First-principles data

* In3GaPAs3 (R3m), +3% uniaxial strain along [11-20], other dimensions held: DFT (PBEsol) mean distance to the nearest neighbour 2.559 Å, shortest distance from As to its first shell of neighbours 2.466 Å, longest distance from As to its first shell of neighbours 2.641 Å
* TaMoS3Se (P3m1), +1.6% biaxial strain in the (0001) plane, other dimensions held: rev-vdW-DF2 mean distance to the nearest neighbour 2.477 Å, shortest distance from Ta to its first shell of neighbours 2.478 Å, longest distance from Ta to its first shell of neighbours 2.481 Å
* GeSi2Sn (Cm), under +1.8% shear between [010] and [100]: DFT (PBEsol) mean distance to the nearest neighbour 2.433 Å, shortest distance from Ge to its first shell of neighbours 2.393 Å, longest distance from Ge to its first shell of neighbours 2.649 Å
* MgO2Zn (R-3m), (0001)-plane biaxial strain: -1.5%, cell clamped out of plane: DFT-LDA mean distance to the nearest neighbour 2.066 Å, shortest distance from Zn to its first shell of neighbours 2.097 Å, longest distance from Zn to its first shell of neighbours 2.097 Å
* BiKO2 (R-3m), lattice parameters set to RbBiO2 values: DFT (PBE) mean distance to the nearest neighbour 2.588 Å, mean distance from the K site to its 6 nearest neighbours 2.908 Å
* CoNbSi (P-62m), under +1.12% shear between [0001] and [1-100]: r2SCAN meta-GGA mean distance to the nearest neighbour 2.430 Å, shortest distance from Si to its first shell of neighbours 2.354 Å, longest distance from Si to its first shell of neighbours 2.605 Å
* rutile tin dioxide (P42/mnm), (110)-plane biaxial strain: +2%, cell clamped out of plane: r2SCAN meta-GGA mean distance to the nearest neighbour 2.083 Å, shortest distance from Sn to its first shell of neighbours 2.068 Å, longest distance from Sn to its first shell of neighbours 2.107 Å
* As3Ba4 (I-43d), uniaxial [001] strain of -4.5%, laterally clamped: DFT (PBEsol) mean distance to the nearest neighbour 3.188 Å, shortest distance from Ba to its first shell of neighbours 3.170 Å, longest distance from Ba to its first shell of neighbours 3.774 Å
* N6Sc5Zr (C2/m), lattice parameters set to ZrTi5N6 values: DFT (PBE) mean distance to the nearest neighbour 2.154 Å, mean distance from the Sc site to its 6 nearest neighbours 2.158 Å
* Al2Co (Cmmm), lattice parameters set to TiAl2 values: DFT-LDA mean distance to the nearest neighbour 2.622 Å, mean distance from the Co site to its 12 nearest neighbours 2.814 Å
* MoSe2 (molybdenum diselenide) (R3m), lattice parameters set to MoS2 values: rVV10 mean distance to the nearest neighbour 2.525 Å, mean distance from the Se site to its 3 nearest neighbours 2.525 Å
* CdI2 (cadmium iodide), freestanding sheet: DFT (PBE) mean distance to the nearest neighbour 3.032 Å, height between the outermost atoms 3.439 Å, lattice constant a 4.325 Å, mean distance from the Cd site to its 6 nearest neighbours 3.032 Å